Computed values

RPBE on rescaled r2SCAN geometries gives a free-standing 0.57 nm diameter [10-10] nanowire of TaN (space group P-6m2) (12 atoms per unit cell, composition Ta6N6, T = 300 K, transport along the wire axis) (remark: not checked against measurements; run without spin, though it may be magnetic) a ballistic-limit conductance (chemical potential shift Δμ = -0.2 eV) of 1.91 G₀, a ballistic-limit conductance (chemical potential shift Δμ = -0.1 eV) of 0.666 G₀, a ballistic-limit conductance (chemical potential shift Δμ = +0.1 eV) of 0.609 G₀ and a ballistic-limit conductance (chemical potential shift Δμ = +0.2 eV) of 1.62 G₀.
PBEsol on rescaled r2SCAN geometries predicts that a free-standing 0.83 nm diameter [110] nanowire of Ta (space group Im-3m) (temperature 300 K, axial current flow, 14 atoms in the 1D unit cell) (remark: not checked against measurements; functionals differ widely on its moments) has a ballistic-limit conductance (chemical potential shift Δμ = -0.2 eV) of 5.74 G₀, a ballistic-limit conductance (chemical potential shift Δμ = -0.1 eV) of 5.15 G₀, a ballistic-limit conductance (chemical potential shift Δμ = +0.1 eV) of 7.06 G₀ and a ballistic-limit conductance (chemical potential shift Δμ = +0.2 eV) of 6.51 G₀.